KLi2LuSb2 (P-3m1) was studied in DFT-LDA, where its calculated smallest direct gap equals 1.053 eV.
Within HSE06 hybrid DFT, a P substitutional on Te in Co2PtTe4 (I4_1/amd) (1 in 16) (remark: doubtful: it includes the strain energy of another functional's geometry) is found to have a substitution energy of 0.79 eV.
A neutral Sc interstitial in Sc2NiIn (P4/mmm) (32-atom cell) was studied in HSEsol, where its density of states within about 0.4 eV of the Fermi level equals 0.453 states/eV per atom.
ordered Cs0.5Rb0.5YSe2(11-20) (P-6m2) (4.2 Å film) was studied in r2SCAN meta-GGA, where its surface energy equals 0.39 J/m2.
Within HSE06 hybrid DFT, a film, in (110) orientation, of Ti2ZnGe3 (about 8 Å thick (on the ordered crystal's own axes), with Mn for the outermost Ti) (remark: doubtful) is found to have a work function of 4.49 eV.
Ti(10-11) (P6/mmm) (11.4 Å film) was studied in DFT (PBEsol), where its surface energy equals 2.21 J/m2. Measurements on Ti (P63/mmc) find a mean surface energy of 1.7 J/m².
Within r²SCAN+rVV10, a Sb substitutional on Se (site 2 of 4) in Mo2CrS2Se4 (P3m1) (1 in 16) is found to have a lattice constant a of 3.287 Å, a lattice constant c of 19.68 Å and a mean distance from the doped site to its 3 nearest neighbours of 2.775 Å.
Within HSE06 hybrid DFT, a neutral Se vacancy (site 2 of 2) in Y4CNSe2 (P2/m) (32-atom cell, from the pure elements) (remark: doubtful: it includes the strain energy of another functional's geometry) is found to have a formation energy of 4.25 eV.
Within r²SCANh, Ca3Mg6Sb2PAs3 (P31m) is found to have a calculated band gap of 1.96 eV.
Within r²SCAN+D4, LiGaSi2O6(001) (C2/c) (5.0 Å film) is found to have an ionization potential of 6.55 eV.
FrRbMnF5 (Pmmm) was studied in r2SCAN meta-GGA, where its largest spin moment on one atom equals 3.411 μB.
Within HSE06 hybrid DFT, a (100) film of Pt3Ni (about 8 Å thick, with Co for the outermost Ni) is found to have a density of states within about 0.2 eV of the Fermi level of 0.448 states/eV per atom, a spin polarisation near the Fermi level of -24.28 % and a largest spin moment on one atom of 2.523 μB.